{"compound": "reaction intermediate for cleavage of the Si–O bond in Si(OH)2F-OSi(OH)3 (SiO2 cluster model) by HCl in aqueous solution", "system": "3 further explicit waters, etchant at 1 mol/L, its parts already together, associative path; at this point: adduct", "method": "B3LYP-D4/C-PCM", "Si-O distance (bond to the leaving group) [Å]": 1.839, "Si-Cl distance (new bond) [Å]": 2.277, "angle between the new bond and the bond to the leaving group [degrees]": 179}
{"compound": "the third transition state in the aqueous cleavage of the Si-O bond of SiF2-O in the ring SiF2O(SiH2O)4 (a cluster model of SiO2) by acid hydrolysis with H3O⁺", "system": "3 further explicit waters, etchant at 1 mol/L, associative path; at this point: H transfer", "method": "B3LYP-D4/C-PCM", "Si-O distance (bond to the leaving group) [Å]": 1.894, "magnitude of the imaginary frequency [cm-1]": 299}
{"compound": "first transition state in the aqueous cleavage of the Si-O bond of Si(CH3)3-OSiH3 (a cluster model of a low-k organosilicate) by NH2O⁻", "system": "3 further explicit waters, etchant at 1 mol/L, associative path; at this point: Si-O forms", "method": "B3LYP-D4/C-PCM", "Si-O distance (bond to the leaving group) [Å]": 1.745, "magnitude of the imaginary frequency [cm-1]": 74, "Si-O distance (forming bond) [Å]": 2.429, "angle between the forming bond and the bond to the leaving group [degrees]": 178}
{"compound": "first transition state in the aqueous cleavage of the Si-O bond of Si(CH3)(OH)2-OSi(OH)3 (a cluster model of a low-k organosilicate) by OH⁻", "system": "3 further explicit waters, etchant at 1 mol/L, associative path; at this point: Si-O forms and H transfer", "method": "B3LYP-D4/C-PCM", "Si-O distance (bond to the leaving group) [Å]": 1.673, "magnitude of the imaginary frequency [cm-1]": 748, "Si-O distance (forming bond) [Å]": 2.005, "angle between the forming bond and the bond to the leaving group [degrees]": 89}
{"compound": "reactant complex of the gas-phase reaction H2O + Si(OH)3(Si(OH)3) → SiH(OH)3 + Si(OH)4", "system": "singlet; second reactant: a molecular model of an oxygen vacancy, which is an Si-Si bond; surface modeled: silica", "method": "ωB97X-D3(BJ)", "Si-O distance (bond that the reaction forms) [Å]": 3.58, "Si-O Mayer bond order (bond that the reaction forms)": 0.04}
{"compound": "second transition state in the aqueous cleavage of the Si-O bond of SiF-O at a corner of the cage Si4O6, whose other corners bear H (a cluster model of SiO2) by OH⁻", "system": "3 further explicit waters, etchant at 1 mol/L, associative path; at this point: Si-O breaks", "method": "B3LYP-D4/C-PCM", "Si-O distance (bond to the leaving group) [Å]": 2.209, "magnitude of the imaginary frequency [cm-1]": 168}
{"compound": "third intermediate in the aqueous cleavage of the Si-O bond of Si(OH)3-OH by HF with acetic acid", "system": "3 further explicit waters, etchant at 1 mol/L, its parts already together, associative path; at this point: adduct", "method": "B3LYP-D4/C-PCM", "Si-O distance (bond to the leaving group) [Å]": 1.833, "Si-F distance (new bond) [Å]": 1.707, "angle between the new bond and the bond to the leaving group [degrees]": 177}
{"compound": "first transition state in the aqueous cleavage of the Si-O bond of Si(OH)3-OAl(OH)2(H2O) (a cluster model of a silicate of Al) by water", "system": "3 further explicit waters, in pure water, associative path; at this point: Si-O forms and H transfer", "method": "B3LYP-D4/C-PCM", "Si-O distance (bond to the leaving group) [Å]": 1.750, "magnitude of the imaginary frequency [cm-1]": 145, "Si-O distance (forming bond) [Å]": 2.308, "angle between the forming bond and the bond to the leaving group [degrees]": 180}
{"compound": "fourth transition state in the aqueous cleavage of the Si-O bond of SiF3-OSi(OH)3 (a cluster model of SiO2) by H2PO4⁻", "system": "3 further explicit waters, etchant at 1 mol/L, associative path; at this point: H transfer", "method": "B3LYP-D4/C-PCM", "Si-O distance (bond to the leaving group) [Å]": 1.861, "magnitude of the imaginary frequency [cm-1]": 503}
{"compound": "second transition state in the aqueous cleavage of the Si-O bond of Si(CH2Cl)(OH)2-OSiH3 (a cluster model of a low-k film or a silane's monolayer) by water (helped by H3PO4)", "system": "3 further explicit waters, etchant at 1 mol/L, associative path; at this point: Si-O breaks and H transfer", "method": "B3LYP-D4/C-PCM", "Si-O distance (bond to the leaving group) [Å]": 1.926, "magnitude of the imaginary frequency [cm-1]": 531}
{"compound": "first intermediate in the aqueous cleavage of the Si-O bond of Si(OH)3-OB(OH)3⁻ (a cluster model of borosilicate glass) by water", "system": "3 further explicit waters, in pure water, associative path; at this point: adduct", "method": "B3LYP-D4/C-PCM", "Si-O distance (bond to the leaving group) [Å]": 1.661}
{"compound": "first intermediate in the aqueous cleavage of the Si-O bond of Si(OSiH3)F2-OSiH3 (a cluster model of SiO2) by HF with H3PO4", "system": "3 further explicit waters, etchant at 1 mol/L, its parts already together, associative path; at this point: adduct", "method": "B3LYP-D4/C-PCM", "Si-O distance (bond to the leaving group) [Å]": 1.682}
{"compound": "first intermediate in the aqueous cleavage of the Si-O bond of Si(OH)3-OSiH3 (a cluster model of SiO2) by water", "system": "4 further explicit waters, in pure water, associative path; at this point: adduct", "method": "B3LYP-D4/C-PCM", "Si-O distance (bond to the leaving group) [Å]": 1.765}
{"compound": "gas-phase reaction Si(CH3)3(N(CH3)2) + Si(OH)(OSiH3)3 → Si(OH)(CH3)3 + Si(OSiH3)3(N(CH3)2)", "system": "second reactant: a molecular model of a lone silanol; surface modeled: silica", "method": "ωB97X-D3(BJ)", "Si-O distance (new bond in the first product) [Å]": 1.66, "Si-O Mayer bond order (new bond in the first product)": 1.19, "Hirshfeld charge on the Si in the first product [e]": 0.44, "Si-N distance (new bond in the second product) [Å]": 1.69, "Si-N Mayer bond order (new bond in the second product)": 1.21, "Hirshfeld charge on the Si at the reaction site in the second product [e]": 0.57}
{"compound": "the first intermediate in the aqueous cleavage of the Si-O bond of Si(OSiH3)F2-OSiH3 (a cluster model of SiO2) by F⁻ with NH4⁺", "system": "3 further explicit waters, etchant at 1 mol/L, its parts already together, associative path; at this point: adduct", "method": "B3LYP-D4/C-PCM", "Si-O distance (bond to the leaving group) [Å]": 1.670}
{"compound": "intermediate in the aqueous cleavage of the Si-O bond of Si(OH)3-OH by OH⁻", "system": "3 further explicit waters, etchant at 1 mol/L, associative path; at this point: adduct", "method": "B3LYP-D4/C-PCM", "Si-O distance (bond to the leaving group) [Å]": 1.765}